DFT results

Formula & Symmetry & System & Method & Surface energy [J/m2] \\
\hline
In$_{2}$NTi$_{2}$ & No. 166 & (0001) surface plane & DFT (r2SCAN) & 0.80 \\